DFT results

[PET-OMat-S (machine-learned potential)] FeAuSb4 in #10: volume = 23.7 Å³ per atom
[DFT (PBEsol)] Hf2ZrCo in #36, ε_[100] = -1.6%, uniaxial: density of states within about 0.2 eV of the Fermi level = 1.116 states/eV per atom, energy relative to the unstrained cell = 1.813 meV/atom, uniaxial stress, positive in tension = -2.064 GPa
[evGW0@PBEsol] Cs2KYBr6 in Fm-3m: computed smallest direct gap = 6.807 eV
[LC-ωPBE] CdGa2S2Se2 in P1: lowest optical phonon at the zone centre (negative if imaginary) = 77.22 cm⁻¹
[DFT-LDA] ZrSnPtS6 in #156, -0.5% (0001) biaxial strain: hole mass (harmonic mean over directions) = 1.443 m_e
[PBEsol+DMFT] RbFeGaF6 in #149: largest lasting moment of a d shell in the paramagnet = 3.925 μB, largest instantaneous moment of a d shell = 3.935 μB
[GFN1-xTB (tight binding)] Ge7Sn in P-43m: Poisson's ratio (Hill average) = 0.312, Vickers hardness (empirical estimate) = 4.522 GPa, longitudinal speed of sound in a polycrystal = 4.600 km/s, transverse speed of sound in a polycrystal = 2.406 km/s, elastic Debye temperature = 273.5 K
[r2SCAN meta-GGA] Zr2FeIn3 in #194 (remark: not the ground state; doubtful): largest spin moment on one atom = 2.943 μB